DFT results

1. CH4(ads) on clean Ti(0001), molecular adsorbate, areal density 0.84 nm⁻²: r²SCAN+rVV10 (remark: the slab's magnetism is unchecked; the slab's magnetism is probably much exaggerated) work function shift upon adsorption -0.14 eV, absolute net spin population of the adsorbate from Hirshfeld analysis 0.16 Bohr magnetons